* Cl at an interstitial site in amorphous InGaZnO4 formed by cooling at 270 K/ps, at a site where it rests at charge -1 as a chloride ion, with Cl bonded to Zn at 2.38 Å, Zn at 2.41 Å, In at 2.67 Å, Fermi level at the conduction band minimum, against ½Cl2: HISS (remark: a learned potential made the glass; not checked against measurements; one site in one model; includes a lasting rearrangement of the glass) formation energy (charge -1) -1.42 eV